| Crystal | Space group | System | Method | Remark | Theoretical largest gap near E<sub>F</sub> [eV] | Theoretical HOMO-LUMO gap [eV] |
|---|---|---|---|---|---|---|
| Al8PAs5Sb2 | Cm | neutral Al vacancy (site 3 of 8), 32-atom cell | r2SCAN | doubtful: the moment doesn't fit the electron count, so bands are partly filled on this k-mesh | 0.862 | 0.000 |